Simulation summary

[r²SCAN] amorphous InGaZnO4, O atom (bonded to 1 In, 1 Ga and 2 Zn; 3.93 Å from the defect) at interstitial H (charge +1; as a hydroxyl; nearest metals Ga at 2.5 Å, Zn at 2.5 Å, Zn at 2.7 Å, Ga at 2.7 Å and Ga at 2.8 Å) (remark: such values missed their lab check; a learned potential made the glass; includes a lasting rearrangement of the glass): ¹⁷O C_Q = -3.15 MHz, ηQ = 0.75